Computed values

When CuAl2-type FeGe2 (applied [110]–[001] shear of +4.5%) is calculated with AM05+SOC, the magnetic moment per atom is 0.36 μ_B/atom.